Simulation summary

Crystal  System  Method  Remark  Absolute height of the 1st of 2 peaks in the oxygen K-edge absorption spectrum [Mb]  σ_peak (O K-edge, 2nd of 2 peaks) [Mb]
melt-quenched amorphous InGaZnO4 (quench rate 3 K/ps)  O atom (neighbours Ga at 1.82 Å (which has 4 O), Ga at 1.89 Å (4 O), In at 2.24 Å (6 O); 1.53 Å from the defect) at an O vacancy (charge +2; the missing O was bonded to 2 Ga and 1 Zn; nearest metals Ga at 1.9 Å, Ga at 2.0 Å, Zn at 2.7 Å, Zn at 2.8 Å and Zn at 3.2 Å), convolved with a 1 eV broadening function, energies calibrated on the observed peak of ZnO  r2SCAN with a full core hole  not checked against measurements; a learned potential made the glass  1.22  0.67